| Formula | Symmetry | System | Functional | Remark | Dilute-limit defect resistivity per at.% [μΩ cm per at.%] |
|---|---|---|---|---|---|
| CoSi2 | Fm-3m | one extra Zn atom, on a Co site, having kicked out the Co atom | RPBE + defect scattering theory | not checked against measurements; less reliable, as a host atom has left its site | 13.7 |